DFT results

Within HSE06 + one-dimensional multiphonon theory, the (Nb_{Hf}–Va_{O}) defect complex in m-HfO2 (O site in a shell of 4 Hf, mean radius 2.20 Å, charge states -2 and -3 with net moments of 1 μB and 2 μB respectively, the -3 state being metastable) (remark: one charge would lose its carrier to a band; such values missed their lab check badly, and real capture can be far faster) is found to have an electron-capture cross section of the -2 charge state at room temperature, direct multiphonon process of 3.6e-21 cm², an electron-capture cross section of the -2 charge state at 150 K, direct multiphonon process of 1.9e-24 cm², an electron-capture cross section of the -2 charge state at 450 K, direct multiphonon process of 9.2e-20 cm², a direct multiphonon electron capture coefficient at room temperature for the defect in charge state -2 of 3.4e-14 cm³/s and an activation energy of the electron capture cross-section near 300 K, charge state -2 of 0.23 eV.